First-principles data

At the DFT-PBEsol level, Ni2Si (Pnma) shows an electronic density of states near the Fermi level (within about 0.4 eV) of 0.417 states/eV per atom.
At the DFT-PBEsol level, Ti2HfVGe4Si4 (C222) shows an electronic density of states near the Fermi level (within about 0.4 eV) of 0.319 states/eV per atom and a ΔE$_{mix}$ vs. F222 TiVGe$_2$Si$_2$ and F222 TiHfGe$_2$Si$_2$ of -3.308 meV/atom.
At the revPBE level, the (100) surface of W3Mo2 (C2/m) (19.2 Å film) (remark: doubtful: it includes the strain energy of another functional's geometry) shows a surface energy per unit area of 3.27 J/m2.
According to DFT-PBE, a neutral Al-on-Y antisite in InYAl2N4 (P-42m) (32-atom cell, from the pure elements) has a formation enthalpy of -0.10 eV.